Computed values

At the TASK level, the tetragonal MgSe4SiTl2 (100) surface (I-42m) (7.9 Å thick film) shows an electron affinity of 4.2 eV. At the hybrid DFT (HSE06) level, a nanosheet of NiSe2 shows an electron affinity of 4.7 eV. At the DFT (LDA) level, a sheet of H2Cd2O3 (P-3m1) (1 layer) shows an electron affinity of 3.1 eV. At the HISS level, the orthorhombic Mg2S2SeZn (100) surface (Cmc21) (6.0 Å thick film) shows an electron affinity of 2.5 eV. According to rVV10, a nanosheet of orthorhombic MoS3SeW (Pmn21) (3-layer slab) (remark: doubtful) has an electron affinity of 5.1 eV. According to HISS, the monoclinic Cd2HgTe3 (010) surface (Cc) (6.9 Å thick film) has an electron affinity of 3.7 eV. According to hybrid DFT (HSE06), the orthorhombic CsGaH4 (100) surface (Pnma) (9.9 Å thick film) has an electron affinity of 1.0 eV. According to N12, the tetragonal HfRb4Te4 (110) surface (I-42m) (20.9 Å thick film) has an electron affinity of 1.6 eV. According to r2SCAN+D3(BJ), the (100) surface of Mg2CdZn2Se5 (Imm2) (4.1 Å film) has an electron affinity of 3.2 eV. According to rVV10, a sheet of ZrTi2Sn2Se10 (C2/m) (2 layers) has an electron affinity of 5.6 eV. According to hybrid DFT (HSE06), the trigonal BiCsNa2 (10-10) surface (P-3m1) (9.7 Å thick film) has an electron affinity of 1.8 eV. According to HISS+SOC, the hexagonal FSeY (10-10) surface (P63/mmc) (7.0 Å thick film) has an electron affinity of 3.8 eV.